DFT results

Calculations on the (10-10) facet of hexagonal Ca₃AuSn₃Ge₂ (P-62m) (d_slab = 13.0 Å) with HSE06 (remark: doubtful: it includes the strain energy of another functional's geometry) yield a surface energy of 0.54 J/m2.
Calculations on the (11-20) facet of trigonal Cd₂ZnS₂Te (P3m1) (d_slab = 8.3 Å) with LDA (remark: doubtful: it includes the strain energy of another functional's geometry) yield a surface energy of 0.37 J/m2.
Calculations on a neutral H interstitial in tetragonal Hf₄NbN₄ (I4/m) (supercell of 36 atoms) with r2SCAN yield a largest shift of a host atom of 0.042 Å.
With r2SCAN+rVV10, we obtain for the (10-11) facet of rhombohedral Nb₇Fe₆ (R-3m) (d_slab = 4.2 Å) a net moment of 1.13 μB/atom.
With r2SCAN-L, we obtain for a neutral Ti-site vacancy (site 6 of 7) in monoclinic WTi₇Si₅Ge₃ (Pm) (supercell size: 32 atoms, reference: pure elements) (remark: doubtful: it includes the strain energy of another functional's geometry) a defect formation energy of 1.84 eV.
Calculations on In4SbTe3 (I4/mmm) with WC yield a density of states within about 0.4 eV of the Fermi level of 0.357 states/eV per atom.
With r2SCAN, we obtain for orthorhombic Sc₂Co₃Cu₄ (Fmmm) an energy of formation of -0.24 eV/atom.
Calculations on the (100) facet of orthorhombic CaAg₂Sn (Pmmn) (d_slab = 12.2 Å) with r2SCAN yield a density of states within about 0.2 eV of the Fermi level of 0.372 states/eV per atom.
With PET-OMat-S (machine-learned potential), we obtain for Pt substituting for Fe in FeIr7 (I4/mmm) (1 in 4) a substitution energy of 0.48 eV.
With SCAN+rVV10, we obtain for a neutral Nb antisite on the Y site in tetragonal YNbSn (P4/nmm) (supercell size: 24 atoms, reference: pure elements) (remark: doubtful: it includes the strain energy of another functional's geometry) a defect formation energy of 1.90 eV.
Calculations on the (110) facet of orthorhombic Cd₂OS (Cmc2₁) (d_slab = 7.0 Å) with r2SCAN (remark: doubtful: the cells may differ in a second way, such as a distortion that only some of them made, so their differences needn't come from the stated change) yield an electron affinity of 4.54 eV.
With HSE06, we obtain for a neutral K-site vacancy (5-fold site) in monoclinic K₄ThO₄ (C2/m) (supercell size: 27 atoms, reference: pure elements) (remark: doubtful: it includes the strain energy of another functional's geometry) a defect formation energy of 3.19 eV.
Calculations on monoclinic Co₃OsGa (Cm) with optPBE-vdW yield an energy of formation of 0.04 eV/atom.
Calculations on the (110) facet of tetragonal La₂AsTe (P4/mmm) (d_slab = 9.4 Å) with AM05 (remark: doubtful) yield a density of states within about 0.2 eV of the Fermi level of 0.336 states/eV per atom.
With PBEsol, we obtain for the (11-20) surface of InAl3P3Sb (R3m) (4.1 Å film) a surface energy of 0.60 J/m2.
With r2SCAN, we obtain for a Bi-on-Sn substitution in a sheet of TiNiSnS₃ (1-in-6 replacement) (remark: doubtful) a work function of 4.47 eV.
Calculations on a 2D sheet of tetragonal Ta₅Se₂ (I4/mmm) (2L) with r2SCAN+D3(BJ) yield a cleavage energy of 0.77 J/m2.
Calculations on the (110) facet of cubic NbRhCoGa (F-43m) (d_slab = 8.6 Å) with HSE06 yield a density of states within about 0.2 eV of the Fermi level of 0.255 states/eV per atom, a spin polarisation near the Fermi level of 1.56 % and a largest spin moment on one atom of 1.769 μB.
With OFR2, we obtain for PbSO (P213) (remark: doubtful: it includes the strain energy of another functional's geometry) an energy of mixing from PbO2 and PbS2 in the Pa-3 structure of 233.9 meV/atom.
Calculations on the (100) facet of tetragonal CsCuF₃ (I4/mcm) (d_slab = 9.7 Å) with rev-vdW-DF2 (remark: doubtful: it includes the strain energy of another functional's geometry) yield a surface energy of 0.37 J/m2.
Calculations on tetragonal MnCo₃Al₂ (P4/mmm) with PET-OMat-S (machine-learned potential) yield a lowest optical phonon at the zone centre (negative if imaginary) of 153.4 cm⁻¹.
Calculations on Si substituting for Ga in In2GaP2Sb (Imm2) (1 in 5) with PET-MAD-S 1.6 (machine-learned potential) yield a substitution energy of 0.79 eV.
With HSE06, we obtain for tetragonal MoCo₃Al₂ (P4/mmm) a density of states within about 0.2 eV of the Fermi level of 0.183 states/eV per atom.
With PBEsol, we obtain for HfRhPdSn (F-43m) a lowest optical phonon at the zone centre (negative if imaginary) of 67.54 cm⁻¹.
With r2SCAN, we obtain for a Hf-on-Ti substitution in orthorhombic TiTa₂NiSi₄ (Pmm2) (1-in-4 replacement) (remark: doubtful: it relaxed to a cell whose proportions differ from the given one's by over 8%) a density of states within about 0.4 eV of the Fermi level of 0.448 states/eV per atom.
With MACE-MPA-0 (machine-learned potential), we obtain for a Mg-on-Ti substitution in cubic TiRhCo₄ (F-43m) (1-in-4 replacement) a substitution energy of 1.38 eV.
With HSE06, we obtain for the (11-20) facet of rhombohedral FePtPdNi (R3m) (d_slab = 6.7 Å) (remark: doubtful: it includes the strain energy of another functional's geometry) a surface energy of 1.62 J/m2.
Calculations on tetragonal Sr₂Au₃Zn₄Al (P-4m2) with HSE06 yield a density of states within about 0.4 eV of the Fermi level of 0.386 states/eV per atom.
With HSE03, we obtain for the (101) surface of ThCr2Si2-type RbCo2Se2 (I4/mmm) (11.0 Å film) a largest spin moment on one atom of 2.368 μB.
Calculations on a Ge-on-Si substitution in monoclinic Ba₂SiO₄ (barium orthosilicate) (P2₁/m) (1-in-8 replacement) with HSE06 yield a lattice constant a of 5.858 Å, a lattice constant b of 5.744 Å, a lattice constant c of 7.789 Å, a mean distance from the doped site to its 4 nearest neighbours of 1.755 Å and a change in volume per atom of 0.576 %.
Calculations on Ba4Rh2AgAuN2 (I4/mmm) with PET-OMat-S (machine-learned potential) yield a volume of 25.9 Å³/atom.
With HSE03, we obtain for the (11-20) facet of rhombohedral SrNiSi₂ (R3m) (d_slab = 9.7 Å) a calculated band gap of 0.00 eV.